Simulation summary

Compound	Symmetry	System	Functional	Remark	Result
HfSiO4	I41/amd	interstitial H, net spin 0 μB at charge +1 and 1 μB at charge 0	r2SCAN	one charge is never the lowest (negative U); one vibration describes it poorly; such values missed their lab check	mean number of phonons emitted (Huang–Rhys factor) on relaxing in charge state +1 from the charge 0 geometry 46; effective mode energy in charge state +1, one-dimensional +1/0 configuration coordinate 94 meV; effective mode energy in charge state 0, one-dimensional +1/0 configuration coordinate 43 meV
gas-phase dissociative ionization e⁻ + InMe2(NH2) → InMe(NH2) + CH3⁺ + 2 e⁻	-	-	CCSD(T)//ωB97X-D3(BJ)	not checked against measurements	0 K thermochemical threshold energy 12.55 eV
Si(100)-p(2×2) (clean, buckled dimers)	-	surface Si atom (bonded to 3 Si, and to N of the adsorbate; 0.5 Å below the adsorbate-free surface's top heavy atom) beside intact adsorbed benzotriazole, at a coverage of 0.85/nm²	r²SCAN on r²SCAN+rVV10 geometries	-	ground-state Bader charge of Si 0.24 e; QTAIM charge of Si in the presence of the core hole, including the hole's charge -0.57 e
amorphous InGaZnO4	-	Zn atom (bonded to 4 O at 1.89 to 1.99 Å), defect-free, quenched sample 6	r²SCAN with semicore states	such values missed their lab check; a learned potential made the glass	⁶⁷Zn NMR quadrupolar coupling parameter C_Q -19.3 MHz
[ZnF₄]2- in aqueous media	-	singlet, tetrahedral structure	B3LYP-D4/C-PCM with 12 explicit outer waters	-	average Zn–F bond length 1.936 angstrom; total number of HBs donated to the outer solvating waters 0.00; hydrogen-bond number N_HB (donor: outer waters, acceptor: solute) 9
Be-doped rocksalt ZnO with 4.17% of the cation sites substituted	-	0 GPa, Zn₄₆Be₂O₄₈ quasirandom supercell, single configuration	LDA	the same calculation in r2SCAN+rVV10 missed its lab check	ΔE relative to wurtzite 253.9 meV per formula unit
SiH3 adsorbed on bare W(110)	-	coverage 0.88 per nm², intact	RPBE	the same calculation in r2SCAN+rVV10 missed its lab check; partly dissociated, with a bond stretched by over 18%	adsorption energy (negative if bound) -3.49 eV
orthorhombic dinickel silicide (Ni₂Si)	Pnma	F substituting for Ni in an off-center position, Ni 4c site with nearest-neighbor Si at 2.32 Å	r2SCAN	not checked against measurements	defect formation energy relative to the lowest-energy F site at the Ni-rich limit where a native defect becomes spontaneous 1.01 eV; defect formation energy relative to the lowest-energy F site at the Si-rich limit where a native defect becomes spontaneous 0.17 eV; relative formation energy of F (most stable site = 0) at chemical potentials midway between the two limits 0.17 eV
amorphous Ga-Zn oxide (Ga:Zn = 1:2)	-	O atom (bonded to 1 Ga and 2 Zn; 4.00 Å from the defect) at an O vacancy holding one H (charge +1; as H on metal; the missing O was bonded to 4 Zn; nearest metals Zn at 1.8 Å, Zn at 2.0 Å, Zn at 2.5 Å, Zn at 3.0 Å and Ga at 3.0 Å)	r2SCAN	not checked against measurements; a learned potential made the glass; without the cell's charged background, about 0.2 eV higher per unit of positive charge; with the core hole its sign may differ	O 1s binding energy shift in the initial-state approximation, relative to the O mean in the pristine film -0.29 eV; initial-state O 1s core-level shift (CLS) from the same atom's binding energy in the pristine structure 0.09 eV
dissociation of adsorbed CH₂NH₂ into adsorbed CH₂NH and H on Mo(321)	-	-	RPBE//rev-vdW-DF2	-	forward activation barrier from the adsorbed reactant 1.26 eV
Ni(CO)₃⁻ + PH₃ dissociation channel of gas-phase Ni(CO)₃(PH₃)⁻ (a loose complex of fragments)	-	-	ωB97M-V//ωB97X-D3(BJ)	not checked against measurements; the double hybrid and the other functionals disagree	D(0 K) 0.13 eV
SiF₄/Pt(111), clean surface	-	molecular adsorbate, areal density 0.94 nm⁻²	r²SCAN+rVV10	-	net Bader charge of the adsorbate -0.04 e; Δφ upon adsorption -0.11 eV
isolated neutral He–F atom pair	-	stationary F atom bombarded by He at the stated lab energy, classical treatment, repulsive wall only, lowest state found	scalar-relativistic r²SCAN	not checked against measurements	S_n at 121 eV 20.7 eV Å²; S_n at 363 eV 28.4 eV Å²; S_n at 1211 eV 31.7 eV Å²; S_n at 3632 eV 25.5 eV Å²
gas-phase reaction NiCp2 → NiCp + Cp	-	-	a collision-limit estimate on PBE0-D3(BJ) with Lindemann falloff	not checked against measurements	decadic logarithm of the maximum rate coefficient in s⁻¹ at 300 °C in 100 Pa of N₂ -10.8
centrosymmetric orthorhombic (Pbcn) HfO₂ with In dopants on 3.12% and Nb dopants on 3.12% of the metal sites	-	0 GPa, Hf₃₀InNbO₆₄ quasirandom supercell, single configuration	r²SCAN+rVV10	-	cell volume normalised by the number of cation sites 36.41 Å³
free-standing (001) slab of tetragonal (P42/nmc) HfO₂ with 8 cation layers	-	2 adsorbed H₂O per face per 25 Å² surface unit cell, indices based on a 3.6 × 3.6 × 5.2 Å unit cell	r²SCAN+rVV10	not checked against measurements; it may have no barrier to the lower form; only metastable	energy with respect to the bulk monoclinic (P21/c) phase and isolated H₂O at 0 K 166.4 meV per cation; E_rel with respect to the lowest minimum located for this film 146 meV per cation
Zn(C₂H₅)F* on Ru(0001)	-	-	RPBE//rev-vdW-DF2	the same calculation in rev-vdW-DF2 missed its lab check on binding energies	harmonic ΔG_ads at 200 °C, 10 Pa 0.70 eV; harmonic ΔG_ads at 300 °C, 10 Pa 0.94 eV; harmonic ΔG_ads at 400 °C, 10 Pa 1.17 eV
gas-phase reaction SnCl3(OEt) → SnCl3 + OEt	-	-	a collision-limit estimate on r²SCAN-D4//PBE0-D3(BJ)	not checked against measurements	log10 of an upper bound on the high-pressure rate constant in s⁻¹ at 200 °C -10.7; log10 of an upper bound on the high-pressure rate constant in s⁻¹ at 300 °C -5.4; log10 of an upper bound on the high-pressure rate constant in s⁻¹ at 400 °C -1.7
gas-phase dissociation ZrCl(OMe)2⁻ → ZrCl(OMe)⁻ + OCH3	-	-	ωB97M-V//ωB97X-D3(BJ)	not checked against measurements	D(0 K) 4.65 eV
isolated neutral Se–Hf atom pair	-	lowest state found, impact parameter b = 0, vs. E_cm	scalar-relativistic Hartree-Fock	not checked against measurements; lacks spin-orbit coupling, which matters here	minimum internuclear distance at a collision energy of 1 eV 1.885 angstrom; minimum internuclear distance at a collision energy of 3 eV 1.816 angstrom; minimum internuclear distance at a collision energy of 10 eV 1.661 angstrom; minimum internuclear distance at a collision energy of 30 eV 1.445 angstrom; minimum internuclear distance at a collision energy of 100 eV 1.154 angstrom; minimum internuclear distance at a collision energy of 300 eV 0.906 angstrom
Mo((CH3)3CN)2(N(CH3)2)N adsorbed on Mo/N-terminated β-Mo2N(001)	-	-	rev-vdW-DF2	the program warned about an electronic state	net Bader charge of the adsorbate -1.73 e; adsorption-induced work function shift Δφ for a surface area of 1.62 nm² per adsorbate -0.63 eV; highest harmonic vibrational frequency of the adsorbate 3078 1/cm
gas-phase reaction Al(CH3)3 + cyclo[OSiH2OSiH2OSiH2] → Al(OSiH2OSiH2OSiH2CH3)(CH3)2	-	second reactant: a molecular model of a siloxane ring of three Si; surface modeled: silica	ωB97M-V//ωB97X-D3(BJ)	not checked against measurements; the new group bends back onto the metal, which a surface may not allow	Δ_rH(298 K) -123.6 kJ/mol; ΔG_rxn (100 °C, 1 bar) -61.5 kJ/mol; ΔG_rxn (200 °C, 1 bar) -45.5 kJ/mol; ΔG_rxn (300 °C, 1 bar) -29.9 kJ/mol; ΔG_rxn (400 °C, 1 bar) -14.6 kJ/mol
clean (110)-oriented AlAs surface	-	reaction Sb (adatom) + As (top layer) → Sb (top layer) + As (adatom) (an adatom's exchange into the top layer), lateral cell area of 1.36 nm²	r²SCAN+rVV10	not checked against measurements; a lower path may exist	activation energy barrier (E_a) 1.43 eV; energy barrier of the reverse step 0.84 eV
monoclinic (P21/c) HfO2 with Zr on 50% of the cation sites, with the dopants filling adjacent cation planes in turn, normal to the polar phase's a axis	-	stress-free, Hf16Zr16O64 cell	HSE06 on r²SCAN+rVV10 geometries	not checked against measurements	highest occupied level relative to that of the polar Pca2_1 phase, aligned at the anions 0.02 eV; ΔE_C relative to the polar Pca21 phase (aligned at the anions) -0.38 eV
Cu on the Al site at the Σ3 (112)[1-10] symmetric tilt grain boundary of CsCl-type RuAl	-	segregant areal density 4.59 nm^-2	PBEsol + Landauer transport	the same calculation in r2SCAN missed its lab check on pure metals' clean boundaries; a lower, rearranged form isn't counted; may not be converged	Δγ_GB (specific resistance change from the clean GB) 0.306 fΩ m²; AR 0.928 fΩ m²; average reflection probability R 55.9 %; area-normalized Landauer conductance 0.6026 ×10¹⁵ S/m²
one Cs atom on a substrate-free 1T-PtS₂ single layer with an isolated S vacancy in the upper atomic plane of S	-	adsorption from the upper side, relaxed	r²SCAN+rVV10	this method missed its lab check	height relative to the layer mid-plane (negative below) 3.17 angstrom
cubic SrTiO3	Pm-3m	Fe on Ti's site	r²SCAN with HSE06 band edges	less sure for a partly filled d or f shell; the host's gap is unsure; this method missed its lab check	(+1/-1) level relative to the valence band maximum 1.43 eV; (+1/-1) level's depth below the conduction band minimum 1.90 eV; (-1/-2) level relative to the valence band maximum 2.83 eV; (-1/-2) level's depth below the conduction band minimum 0.50 eV
aqueous conversion of [Ag(C2H4NO2)(H2O)3] (distorted seesaw, singlet, ligand bound by 1 amine N) to [Ag(C2H4NO2)(H2O)] (T-shaped, singlet, ligand bound by 1 amine N and 1 carboxyl O)	-	balanced by liquid water; ligand, in any protonation state: glycinate	LC-ωPBE-D3(BJ)/SMD//B3LYP-D4 with no outer waters	not checked against measurements	Gibbs energy change under standard-state conditions at 25 °C -20.3 kJ/mol
amorphous In-Ga-Zn-O (In:Ga:Zn = 1:2:1)	-	Ga atom (bonded to 5 O at 1.85 to 2.05 Å), defect-free quenched configuration #4	r2SCAN	such values missed their lab check; a learned potential made the glass	⁷¹Ga quadrupole coupling C_Q (eQV_zz/h) 16.5 MHz; electric-field-gradient (EFG) asymmetry η 0.87
cubic indium sesquioxide	-	N incorporated on the O sublattice next to Si incorporated on the In sublattice, charge 0, C1 symmetry, local vibrational mode: the 3rd highest of 7 found about its light atoms	r2SCAN	its lab check passed, but had no case like this; the structure may be metastable in r2SCAN	²⁸Si→³⁰Si isotope shift of the harmonic frequency for the defect's Si atom -4.6 1/cm; harmonic wavenumber shift Δν for ¹⁸O-for-¹⁶O substitution at a neighboring oxygen atom -5.3 1/cm
β′-AgZn	-	-	r²SCAN + Boltzmann transport	this method missed its lab check	phonon contribution to the electrical resistivity at 295 K 5.37 μΩ-cm; phonon contribution to the electrical resistivity at 373 K 6.83 μΩ-cm; phonon contribution to the electrical resistivity at 673 K 12.4 μΩ-cm
ionizing collision of an electron with a free CHBrI molecule producing CHBr + I⁺ + 2e	-	-	r²SCAN-D4//ωB97X-D3(BJ)	not checked against measurements; a ground state's spin is unsure	0 K thermochemical threshold energy 12.91 eV